Formula & Space group & System & Theory & Remark & Result \\
\hline
K2As2SnS6 & P-3 & -1.5% uniaxial strain along [11-20] & HSE03 & - & calculated smallest valence-to-conduction band gap at the same k-point 2.336 eV \\
NiCoIn & P63/mmc, No. 194 & lattice parameters set to NiAuIn values & RPBE & - & total magnetic moment per atom 0.60 μB per atom \\
VTaAs2Br2 & - & freestanding sheet, both in-plane lattice constants changed by +0.5% & PET-OMat-S (machine-learned potential) & - & E_strained − E_unstrained 0.355 meV atom⁻¹; average in-plane stress (tensile positive) 0.346 N/m \\
HfZr2GeO8 & P-4m2, No. 115 & - & vdW-DF-cx & - & calculated smallest valence-to-conduction band gap at the same k-point 1.052 eV \\
PdNi & Fd-3m, No. 227 & - & PBEsol & - & total magnetic moment per atom 0.53 μB per atom \\
Sc3InGa2N6 & C2/m & C2/m order with 40% unlike pairs & PET-OMAD-S (machine-learned potential) & - & total energy with respect to the C2-ordered phase -15.52 meV atom⁻¹ \\
Pb4SnS4Te & R3m, No. 160 & +1.5% uniaxial deformation along [010] & LDA (VWN) & doubtful: the gap is so narrow that the bands may be crossed or inverted & calculated smallest valence-to-conduction band gap at the same k-point 0.122 eV \\
HgZnSSe & Pmm2, No. 25 & - & LDA & - & atomic volume 23.1 Å³ per atom \\
Pt2Ni2GeSi3 & Pm, No. 6 & - & PET-OMat-S (machine-learned potential) & - & arithmetic mean of the Voigt and Reuss shear moduli 62.26 GPa; E_Hill 165.0 GPa; ν_H 0.325; speed of sound (longitudinal, polycrystalline) 4.956 km/s; transverse acoustic velocity v_T in polycrystalline form 2.524 km/s; Θ_D (elastic) 348.5 K \\
TiMoN2 & Pmm2, No. 25 & - & PBE & - & mass density 7.212 g/cm³; mean nearest-neighbour distance 2.151 Å; unit cell dimension a 2.777 Å; unit cell dimension b 2.873 Å; length of lattice vector c 4.959 Å; average nearest-neighbor distance at the 6-coordinate Ti site 2.156 Å \\
NaVO2 & C2/m, No. 12 & ε_biax = +1% in the (001) plane & PBEsol & - & total magnetic moment per atom 0.00 μB per atom \\
ZrNbO4 & R-3m, No. 166 & - & r2SCAN & - & average DOS within approximately ±0.2 eV of the Fermi level 0.923 states/eV per atom \\